1. TaO (space group #221): r2SCAN K_0 283 GPa
2. Dy3CS2 (space group #12), spin-orbit: if heavy: r2SCAN with the coupling to phonons electronic heat capacity coefficient calculated with r2SCAN, after any correction for spin-orbit interaction 4.71 mJ/(mol K²)
3. Ca3Ga3N5 (space group #2): a photodiode's simulation (drift-diffusion, with HSE06's gap and AMSET on r2SCAN's bands) bandwidth × quantum efficiency 0.00 GHz, QE at 470 nm 0.00 %
4. NaCa3RuO6 (space group R-3c): HSE06 Λ at κ_cum/κ_L = 0.5 (HSE06 phonon BTE, 300 K) 21.4 nm, four-phonon scattering fraction for heat-carrying phonons at 300 K (BTE, HSE06) 7.6 %